Simulation summary

Formula	Symmetry	Theory	589 nm refractive index along an indicatrix axis inclined at 4° to a	Refractive index for 589 nm light polarised parallel to the b-axis	Index of refraction at 589 nm almost perpendicular to the ab-plane
LiInTeS	Cc, #9	r²SCAN+rVV10 shifted to the HSE06 gap	2.62	2.64	2.68